Q: What does r²SCAN+rVV10 give for the Co adatom on pseudomorphic 2 ML W/Ta(110) (remark: the added element's arrangement is assumed)?
A: The distance to the nearest W atom (at the easiest hop's saddle) is 2.37 Å, the height above the clean surface's outermost atom (at the easiest hop's saddle) is 1.80 Å, the Bader charge (at the easiest hop's saddle) is -0.22 e and the magnitude of its Hirshfeld spin moment (at the easiest hop's saddle) is 1.90 μB.